First-principles data

Q: What does DFT-r2SCAN give for CoIrGaAl (P4mm)?
A: The magnetization M is 0.11 μB/atom.

Q: What does DFT-r2SCAN give for NbBr3 (P-1)?
A: The non-SOC r2SCAN band gap is 0.39 eV.